DFT results

crystal	space group	case	method	remark	result
tantalum disilicide (TaSi2)	P6222, No. 180	unsupported (0001) film with a thickness of 0.66 nm, made, decomposed using atomic-sphere projections, conduction along [11-20] at 300 K, film of 3 atomic planes	DFT (r2SCAN)	-	fraction of the ballistic conductance carried by layer 1 from the top (Ta/Si) 37.8 %; fraction of the ballistic conductance carried by layer 2 from the top (Ta/Si) 19.3 %; fraction of the ballistic conductance carried by layer 3 from the top (Ta/Si) 42.9 %
titanium trialuminide (Al3Ti)	I4/mmm, No. 139	unsupported Ø 0.94 nm nanowire with [110] axial orientation, made, D0_22 (TiAl3-type), 24-atom axial period as Al18Ti6, T = 300 K, axial transport, atomic-sphere projection	DFT (r2SCAN)	magnetic here, unlike the bulk, perhaps spuriously; another spin state competes	relative contribution of under-coordinated atoms to the ballistic conductance 90.0 %
ditantalum nitride (Ta2N)	P-3m1, No. 164	unsupported (0001) film with a thickness of 0.98 nm, made, atomic layers: 6, termination: Ta on N (both surfaces), as-cut outer layer spacing: 1.26 Å, temperature: 300 K, current direction: [11-20], projection: atomic spheres	DFT (r2SCAN)	-	ballistic conductance projected onto layer 1 from the top (Ta), normalised to the total 22.3 %; ballistic conductance projected onto layer 2 from the top (N), normalised to the total 5.4 %; ballistic conductance projected onto layer 3 from the top (Ta), normalised to the total 22.4 %; ballistic conductance projected onto layer 4 from the top (Ta), normalised to the total 22.3 %; ballistic conductance projected onto layer 5 from the top (N), normalised to the total 5.4 %; ballistic conductance projected onto layer 6 from the top (Ta), normalised to the total 22.2 %
PtAl	P213	free-standing 1.22 nm thick (100) film, 10 atomic layers, both faces Al/Pt-terminated and cut 0.92 Å above the next Al/Pt layer, with 4.2 F atoms/nm² adsorbed in an ordered layer on the top face, 300 K, current along the less conductive in-plane <100> axis, by projection on atomic spheres	DFT (r2SCAN)	-	fraction of the ballistic conductance carried by layer 6 from the top (Al/Pt) 7.8 %; fraction of the ballistic conductance carried by layer 7 from the top (Al/Pt) 9.0 %; fraction of the ballistic conductance carried by layer 8 from the top (Al/Pt) 8.0 %; fraction of the ballistic conductance carried by layer 9 from the top (Al/Pt) 12.1 %; fraction of the ballistic conductance carried by layer 10 from the top (Al/Pt) 11.5 %